Calculated properties

ωB97M-V//r²SCAN+rVV10 predicts that Mo(CO)₆ adsorbed on OH-terminated amorphous SiO₂ (4.1 OH nm⁻²) (adsorbed as the whole molecule, 0.69 per square nanometre) (remark: the same calculation in r2SCAN+rVV10 missed its lab check; one small patch, and a learned potential made the glass; the surface is metastable, as it has a lower form) has a ΔE_ads (negative means binding) of -0.78 eV.

rev-vdW-DF2 predicts that Ru(PhEt)(chd) adsorbed on Ru(0001) precovered with 10.1 H per nm² (1.59 nm² cell, PhEt: ethylbenzene, chd: 1,3-cyclohexadiene) (remark: this method missed its lab check on clean surfaces; the search may have missed a lower arrangement of the layer) has a binding energy to the surface (negative if bound) of -1.58 eV and a change in adsorbate binding energy from the clean surface (positive = weakened, negative = strengthened) of 0.36 eV.